Calculated properties

In18RuMoReO36 (space group P3, trigonal) by r²SCAN → bulk modulus 172 GPa
GeSi7 (space group Pbam) by r2SCAN+rVV10 → magnetic moment 0.00 μB/atom
LiAuGa2O4 (space group P-3m1, trigonal) by r²SCAN → formation energy -1.75 eV/atom
Zn24Se6S17 (space group I-4m2) by r²SCAN → magnetic moment 0.00 μB/atom
AlGeSe (space group P-3m1, trigonal) by r2SCAN+rVV10 → magnetic moment 0.00 μB/atom
theta-TaN (space group P-6m2, hexagonal) by r2SCAN+rVV10 → formation energy -1.42 eV/atom [measured: TaN (phase not stated): formation enthalpy = -251 kJ/mol (single crystal, 298 K)]
Ag2MgSiTe4 (space group I-42m, tetragonal), face: (0 0 1) by r2SCAN+rVV10 (remark: with most of the surface rearranged) → mean surface energy of the equilibrium shape 0.40 J/m², flatness of the equilibrium shape 1.24, elongation of the equilibrium shape 1, sphericity of the equilibrium shape 0.91, formation energy of a 5 nm particle -0.192 eV per atom, share of the equilibrium shape on {001} 20 %
GeSi (space group P-3m1) by r²SCAN → formation energy 0.03 eV/atom